With r²SCAN, we obtain for the (11-20) surface of PdTeSe (P3m1, trigonal) (5.9 Å film) a mean distance to the nearest neighbour of 2.533 Å, a distance between the film's outermost nuclei of 3.671 Å and a shortest distance between two atoms of 2.446 Å. With GGA-PBEsol, we obtain for FePt<sub>2</sub>Ni (Pmmm, orthorhombic) a lowest optical phonon at the zone centre (negative if imaginary) of 84.97 cm⁻¹.